crystal	symmetry	case	method	remark	magnetic moment [μB/atom]
YCr2GeSi	I4mm	-	rMS-RPBEl	not the ground state	0.52
Co1 Ga1 Re2	F-43m, #216	on the lattice of Mn2CoGa	WC	-	0.38
Co4 Fe6 Ni1 Pd1	C2/m, #12	-	rVV10	-	1.99
gadolinium vanadate (GdVO4)	P2/c, #13	on the lattice of GdTaO4	optB86b-vdW+U	-	1.17